Simulation summary

With RPBE, we obtain for monoclinic ordered GaP0.8Sb0.1As0.1 (Pm, No. 6) (remark: doubtful: it includes the strain energy of another functional's geometry) an energy of mixing from Ga5P4As and Ga5P4Sb in the R3m structure of 1.566 meV/atom.